DFT results

Q: What does r2SCAN give for Ru2MoGe (space group P4/mmm)?
A: The shortest Ru–Ge bond length is 2.55 Å and the shortest Ru–Mo bond length is 2.74 Å.